First-principles data

compound	symmetry	system	method	density of states N(E) averaged over approximately EF ± 0.4 eV [states/eV per atom]
TaNb2W5	Fmmm	-	PBEsol	0.517
Mo7Co6	R-3m	under uniaxial strain of +4.5% in the [1-100] direction	MS-PBEl	0.969